VZn (space group P21/m); PET-MAD-S 1.6 (machine-learned potential); cell volume per atom: 13.4 Å³ per atom
Be8SeO7 (space group P3m1); r²SCAN; cell volume per atom: 8.0 Å³ per atom